am-In<sub>2</sub>O<sub>3</sub>, In atom (neighbours O at 2.08, 2.19, 2.20, 2.24 and 2.29 Å; H at 1.90 Å; nearest metal In at 3.18 Å; 1.9 Å from the defect) at interstitial H (charge -1; as H on metal; nearest metals In at 1.9 Å, In at 2.0 Å, In at 2.9 Å, In at 3.3 Å and In at 3.4 Å) by LAK on r2SCAN geometries (remark: such values missed their lab check, which had only other elements; a learned potential made the glass; the structure isn't a minimum in HSE06; usually not the lowest form at this charge) → C_Q (e²qQ/h) of ¹¹⁵In -220 MHz, electric field gradient asymmetry parameter 0.54